* Mn substituting for Al at the coincidence interface of NiAl(110) with N-terminated wurtzite AlN(000-1), one solute atom per 0.93 nm², matched at 8:11 surface cells, rotated by 12.4°, AlN strained by 3.7% and -2.7%: RPBE (remark: not checked against measurements; an idealized interface, with no sites tried inside the AlN) minimum segregation energy over all sites, relative to a substitutional site in bulk NiAl (negative if bound) -0.08 eV
* Co replacing Ni at the Σ7 (321) symmetric tilt boundary about [-111] in CsCl-type NiAl, one solute atom per 0.92 nm²: GGA-PBEsol (remark: not checked against measurements) minimum segregation energy over all sites, relative to a substitutional site in bulk NiAl (negative if bound) -0.08 eV